DFT results

HSE06 gives hexagonal Mg5ZnO6 (#187) a reflectance R at λ = 589 nm of 6.048 %, an index of refraction at 589 nm of 1.652, a k (589 nm) of 0.000, an index of refraction at 193 nm of 1.844 and a k (193 nm) of 0.202.